Simulation summary

Crystal & Symmetry & System & Theory & Remark & Result \\
\hline
ordered TlGaS1.5Te0.5 & P3m1, No. 156 & under 1 GPa pressure & rVV10 & without LO-TO splitting & highest Γ-point phonon frequency 256 cm^-1 \\
VAu & P4/nmm, No. 129 & under 4 GPa pressure & r2SCAN & - & lowest ω_opt(Γ) (< 0 if imaginary) 108.9 cm^-1 \\
Zr3Zn & Pmmm & - & HISS & without LO-TO splitting & highest Γ-point phonon frequency 196 cm^-1 \\
Cd2SnPbGe2P2As2 & P1, No. 1 & - & r2SCAN & - & volume 24.5 A^3/atom \\